{"compound": "amorphous Si3N4 with 4.3 F and 4.3 NH per nm²", "system": "reaction Hf(OtBu)4 → Hf(OtBu)3* + OtBu* (opening one of the surface's Si-N bonds; Hf(OtBu)4 = tetrakis(tert-butoxo)hafnium), 1.16 nm² cell, gas at 10 Pa", "method": "transition-state theory on HSE06-D3(BJ)//r²SCAN+rVV10", "remark": "r2SCAN+rVV10 missed its lab check on sticking probabilities; a higher saddle may lie on the way; crowded by its periodic images; its edge-sharing tetrahedra may be unusually reactive; one patch of a glass that a learned potential made; the product can fall back, so it assumes a further step that takes 1 s; the slab has a lower form; with estimated vibrations", "common logarithm of the net per-site reaction rate in s⁻¹ at 150 °C, competition from other reactions ignored": -5.9, "common logarithm of the net per-site reaction rate in s⁻¹ at 250 °C, competition from other reactions ignored": -8.4, "common logarithm of the net per-site reaction rate in s⁻¹ at 350 °C, competition from other reactions ignored": -10.0, "common logarithm of the net per-site reaction rate in s⁻¹ at 450 °C, competition from other reactions ignored": -11.2}